Within r2SCAN+rVV10, the WSi2(110)/Ga2Se3(010) interface (remark: this method failed a lab check: work of separation) is found to have an ideal work of separation of 1.19 J/m².
Within r2SCAN+rVV10 with HSE06 band edges, RuTe2(110) with a HfSiO4(101) overlayer is found to have an E_v(HfSiO4) - E_v(RuTe2) of -2.56 eV and an E_c(HfSiO4) - E_c(RuTe2) of 4.03 eV.